First-principles data

r²SCAN gives the nearest metal to an H on metal at an O vacancy holding one H (charge -1; with two electrons trapped on metals) in amorphous indium gallium zinc oxide with an atomic ratio of In:Ga:Zn = 1:3:6 (remark: such values missed their lab check; a learned potential made the glass; most sites may ionize in a larger cell; most sites are probably less stable than at charge +1) a size of the quadrupole coupling C_Q of ⁷¹Ga (mean over 11 sites where that is Ga) of 21.0 MHz, a size of the quadrupole coupling C_Q of ⁷¹Ga (lowest of 11 sites where that is Ga) of 10.7 MHz, a size of the quadrupole coupling C_Q of ⁷¹Ga (highest of 11 sites where that is Ga) of 29.1 MHz and a scatter (1σ) of the size of the quadrupole coupling C_Q of ⁷¹Ga (over 11 sites where that is Ga) of 6.4 MHz.